First-principles data

bare Co(0001) versus amorphous SiO2 with 4.1 OH per nm², initial uptake of trimethylaluminium with no inhibitor, precursor at 10 Pa by transition-state theory on r2SCAN+rVV10 (no better than guessing on published processes) (remark: this method missed its lab check on sticking probabilities; first steps on ideal surfaces, not a film's selectivity; one patch of a glass that a learned potential made; the limits are for a further step that takes 1 s or no time; the slab has a lower form; this approach missed its lab check on selectivity; uptake on Co(0001) may be too high) -> lower bound on log10(r$_{uptake}$ on Co(0001) / r$_{uptake}$ on SiO$_{2}$) at 350 °C -2.3, upper estimate of log10 of the uptake rate on Co(0001) relative to SiO$_{2}$ at 350 °C 0.0